Formula, System, Method, Remark, "Reaction energy (from the free gas and the empty glass, negative if favourable) [eV]"
amorphous GeSe, "reaction Ge-Ge + CH3OH → Ge-OCH3 + H-Ge of one molecule with one Ge-Ge bond, at one 2.52 Å bond picked for a low transition state and for a low product, with the attacked Ge bonded to 3 Se and 1 Ge, and the leaving Ge to 2 Se and 2 Ge at angles of 96°, 102° and 140° to the bond", rev-vdW-DF2 on r²SCAN+rVV10 geometries, the same calculation in r2SCAN+rVV10 missed its lab check on reaction energies; a learned potential made the glass, 0.68